Simulation summary

compound; space group; system; theory; remark; result
Si–O bond rupture on acid hydrolysis of SiH3-OH with H3O⁺ in aqueous medium; -; microsolvated by 3 extra waters, 1 mol/L etchant, associative route; ωB97M-V/SMD//B3LYP-D4; "this method missed its lab check; the change with temperature is unreliable; probably too high, as the hydronium must stay beside the bond"; "Gibbs free energy barrier at 80 °C (largest rise from the reactants or any preceding minimum) 54.7 kJ/mol; per-bond log10 TST rate (rate in s⁻¹) for 1 M etchant at T = 80 °C 4.8; Gibbs free energy barrier at 160 °C (largest rise from the reactants or any preceding minimum) 66.4 kJ/mol; per-bond log10 TST rate (rate in s⁻¹) for 1 M etchant at T = 160 °C 4.9"
hydroxylated rutile SnO2(110) with 4.7 on-top OH and 4.7 bridging OH per square nanometre; -; "reaction O-H* + O-Sn(OMe)3* → (O)2Sn(OMe)2* + MeOH (later ligand exchange; following O-H* + Sn(OMe)4 → O-Sn(OMe)3* + MeOH; the grafted Sn is bonded to one O and one OH of the surface), 1.29 nm² surface cell"; transition-state theory on RPBE//r2SCAN+rVV10; "r2SCAN+rVV10 missed its lab check on barriers; a lower path may exist; sensitive to the slab's thickness; the starting surface has a lower form"; "log k (base 10, s⁻¹), 100 °C 6.4; log k (base 10, s⁻¹), 200 °C 7.7; log k (base 10, s⁻¹), 300 °C 8.6; log k (base 10, s⁻¹), 400 °C 9.2"
GaN(0001) after 1.9 HF per nm² adsorb on a surface having three Ga–NH2 and one Ga–NH3 per four top-layer Ga atoms; -; 1.05 nm² surface cell; r2SCAN+rVV10; the polar slab has an unscreened field; "average Bader atomic charge before the modification, for lifted surface N bonded to 1 of the added H -1.30 e; mean net Bader charge after modification, lifted surface N atoms bonded to 1 added H atoms -1.11 e"
hexagonal La2O3; P-3m1; Y_La–V_O center, most favourable atomic arrangement for each defect charge; DD-r2SCAN; not checked against measurements; "lowest eigenvalue of the elastic dipole tensor in charge state 0 (positive for lattice expansion) -1.1 eV; intermediate eigenvalue of the elastic dipole tensor in charge state 0 (positive for lattice expansion) -0.8 eV; elastic dipole tensor, max. principal value (q = 0, > 0 for expansion) 0.7 eV"
HfO4Zr; Pc; S_O, polar orthorhombic phase, Hf and Zr in alternate (001) planes, charge -1, spin 1/2, on the O site with 1 Hf and 2 Zr at a mean 2.11 Å, about C1 symmetry, nucleus: Zr with 6 O at 2.10 to 2.38 Å and 1 S at 2.37 Å, with the most spin; PBEsol on HSE06 geometries; -; spin-up minus spin-down electron count in the atom's Voronoi cell 0.302 electrons
rhombohedral Bi2Te3; R-3m; Rh_Bi; r2SCAN+rVV10; -; "nearest-neighbour Rh–Te distance, charge state 0 2.69 angstrom; displacement of Rh from the lattice site in charge state 0 0.32 angstrom"
the gas-phase dissociative ionization e⁻ + Ti(NH2)2(NMe2)2 → Ti(NH2)2(NMe2) + NMe2⁺ (rearranged) + 2 e⁻; -; -; PBE0-D3(BJ)//ωB97X-D3(BJ); not checked against measurements; thermochemical threshold at 0 K 8.99 eV
the second intermediate in the aqueous cleavage of the Si-N bond of Si(SiH3)2(NH2)-NHSiH3 (a cluster model of silicon-rich nitride) by H3PO4; -; "3 further explicit waters, etchant at 1 mol/L, associative path; at this point: adduct"; ωB97M-V/SMD//B3LYP-D4; -; "Si-N Wiberg bond order (bond to the leaving group) 0.40; IAO charge on the central Si atom 0.91 e; IAO charge q(N) of the leaving atom -0.94 e; bond order (Wiberg) of the new Si–O linkage 0.67"
rearranged form of bare monoclinic ZrO2(001), after replacing 11.2 O per nm² by S; -; 1.07 nm² surface cell; HSE06//r2SCAN+rVV10; a rebuilt layer, which a real surface needn't reach; "highest occupied energy level in the top half of the slab with respect to vacuum -7.50 eV; LUMO energy of the top half of the slab with respect to the vacuum level -5.14 eV"
monoclinic HfO2; -; Mg_Hf–S_O center, charge +2, at a 3-fold site of O, C1 symmetry, local vibrational mode: the 2nd highest of 2, mainly a stretch of O-S; r2SCAN; "its lab check passed, but had no case like this; may lie within the host's longitudinal optical band"; Δω_harm (³²S → ³⁴S, defect S atom) -5.9 cm-1
hexagonal NTa; P-62m; Ga_i diffusion; r2SCAN; not checked against measurements; "Em along [001] 3.15 eV; upper bound on the 3D migration barrier 3.31 eV; energy of the true interstitial relative to the lowest-energy configuration, in which it occupies a host site 1.87 eV; Em for the direct interstitial mechanism, solute never residing on a host site 1.28 eV"
H-covered Ge(001)-2×1; -; neutral Se atom on Ge's site, 1.28 nm² cell; HSE06-D3(BJ)//r2SCAN+rVV10; "r2SCAN+rVV10 missed its lab check; includes a rearrangement of the surface"; "segregation energy to the first (top) atomic layer from the 9th (negative = energetically favored) -1.12 eV; E(layer 3, under a dimer row) − E(layer 9) -0.81 eV"
wurtzite ZnO(0001) capacitor with shorted RuAl(110) electrodes; -; single-domain film of 8 cation layers, abrupt interfaces, CsCl-type RuAl coherently strained to the film; RPBE on r2SCAN+rVV10 geometries; "the same calculation in HSE06 missed its lab check; the electrode is strained by up to 6.2%; an electrode reconstructed; carriers spilled into the film in r2SCAN+rVV10, so barriers and fields reflect a pinned band edge, not the interface"; "EC − EF at the interface that the polarisation points away from -1.01 eV; Φn (P pointing toward the interface) 0.08 eV; hole Schottky barrier height with polarization pointing away from the interface 1.92 eV; hole barrier height for polarization directed toward the interface 0.83 eV"
dangling bond on an As atom back-bonded to two Ga atoms close to the As-terminated GaAs(001)/Al2O3 interface; -; 0.7 Å into the GaAs from interface 1, the upper As-terminated (001) face of GaAs against Al2O3, total charge 0, reaction: As-H → bare As + H on a nearby anion; RPBE + transition-state theory with a kT/h prefactor; "one path at one site in one model; not checked against measurements"; "log10 of the ZPE-corrected forward rate constant in s⁻¹ at 125 °C -5.3; log10 of the ZPE-corrected forward rate constant in s⁻¹ at 400 °C 2.4"
unbroken Si-N bond near the Si3N4-on-Si(001) interface; -; 1.7 Å into the amorphous Si3N4 from interface 2, total charge 0, reaction: among the atoms of Si-N + H2, a step that breaks H-H and forms Si-H and N-H; r2SCAN + harmonic transition-state theory; "one path at one site in one model; a more direct path may be much lower; only H's modes are counted; no tunnelling; not checked against measurements"; "H/D KIE for the forward step at 125 °C 1.7; H/D KIE for the forward step at 400 °C 1.8; hydrogen-to-deuterium isotope effect on the backward reaction rate at 125 °C 2.8; hydrogen-to-deuterium isotope effect on the backward reaction rate at 400 °C 2.0"
a Si dangling bond (backed by three Si) near the interface of Al2O3 on Si(001); -; 0.5 Å into the Si from interface 2, the lower (001) face of Si against Al2O3, total charge 0, reaction: Si• + NH3 → Si-NH2 + H; RPBE; "one path at one site in one model; the bonds that change differ from those named; no saddle lies above both ends; not checked against measurements"; apparent reaction barrier measured from the isolated neutral dangling bond and gaseous NH3 1.26 eV